crystal; space group; case; method; refractive index at 589 nm with excitons; measured
cubic TaKO3; -; uniaxial strain ε = +0.5% along [110]; HSE06+BSE; 2.381; unstrained TaKO3 (cubic, Pm-3m): refractive index = 2.24 (single crystal, at 623 nm)
GaAsO4; I41/amd; -; HSE06+BSE; 2.042; -
TeO3; R-3c; at 8 GPa; HSE06+BSE; 2.179; -
InYGe2O7; C2; (001) biaxial strain, ε = +2%; HSE06+BSE; 1.959; -
KLiO; Cmce; +1.5% shear strain between [100] and [010]; G0W0+BSE; 1.833; -
ZnBeS2; R3m; -; HSE06+BSE; 2.516; -
GaSF; P3m1; -; HSE06+BSE; 2.217; -
3R-GaAgO2; -; -; HSE06+BSE; 2.525; -